Computed values

formula & symmetry & theory & result \\
\hline
Pu$_{2}$Br$_{3}$F$_{2}$ & C2/m & r²SCAN+U & other spins edge below the valence band top 3.35 eV; other spins edge above the conduction band bottom 1.63 eV \\
La2ScAu4Al3 & P-4m2 & r2SCAN & permittivity at 633 nm (ε1) -4.7; permittivity at 633 nm (ε2) 17 \\
K$_{4}$HoAc$_{3}$S$_{8}$ & R$\bar{3}$m & r²SCAN+rVV10 & electron density of states mass 0.60 m_e; effective density of conduction states at 300 K 1.2e+19 per cm³; distance to the next conduction band 0.15 eV; hole mass 1.8 m_e; hole density of states mass 2.9 m_e; effective density of valence states at 300 K 1.3e+20 per cm³ \\
Sc$_{2}$Pt$_{4}$AlSn & Amm2 & r2SCAN & interband ε2 (3 eV) 12; interband ε2 (5 eV) 12 \\
CrF$_{4}$ & C2/c & r²SCAN+U+rVV10 & electron effective mass 40.00 m_e \\
Ba2Au4InGe3 & P-4m2 & r2SCAN & permittivity at 633 nm (ε1) -3.1; permittivity at 633 nm (ε2) 14 \\
LaZnAs$_{2}$ & P4/nmm & r2SCAN & band centre from the Fermi level (filled shells, As 4s) -11.56 eV; electrons per atom (filled shells, As 4p) 3.8; band centre from the Fermi level (filled shells, As 4p) -3.71 eV \\
Ho$_{3}$Si$_{3}$O$_{10}$F & P2$_{1}$/c & r2SCAN & electron density of states mass 0.50 m_e; effective density of conduction states at 300 K 8.8e+18 per cm³; distance to the next conduction band 0.49 eV; hole mass 7.4 m_e; hole density of states mass 11 m_e; effective density of valence states at 300 K 8.9e+20 per cm³ \\
BaTiS3 & Pnma & r2SCAN & distance to the next valence band 0.00 eV \\
Zr$_{2}$TaB$_{6}$ & P6/mmm & r2SCAN & plasma frequency 6.96 eV; rms Fermi velocity 9.74 ×10⁵ m/s; resistivity times mean free path 10.2 ×10⁻¹⁶ Ω m²; lowest plasma frequency 6.83 eV; highest plasma frequency 7.02 eV; resistivity times mean free path along best axis 10.2 ×10⁻¹⁶ Ω m² \\
ScSbO$_{3}$ & R3m & r2SCAN & gap slope with pressure -19.1 meV/GPa; calculated gap slope with log volume 1.56 eV; calculated least direct gap slope with log volume 1.92 eV; hydrostatic bulk modulus 81.7 GPa \\
Sr$_{2}$AgPuO$_{6}$ & C2/m & r²SCAN shifted to the HSE06 gap & calculated onset above band gap 0.03 eV; onset of direct absorption at 10 per μm 2.20 eV; direct absorption at 589 nm 0.31 per μm; efficiency of an ideal solar cell 0.5 μm thick by direct absorption 19.9 % \\
La2Y3Ir2 & C2/m & r2SCAN & magnetic moment 0.05 μB/atom \\
Ca3LaP2N & Immm & r2SCAN & electron effective mass 0.38 m_e \\
Tl2CeDySe4 & P2/m & r²SCAN+rVV10 & formation energy -1.59 eV/atom \\
Cs$_{4}$Au$_{3}$ & I$\bar{4}$3d & r2SCAN & formation energy -0.31 eV/atom \\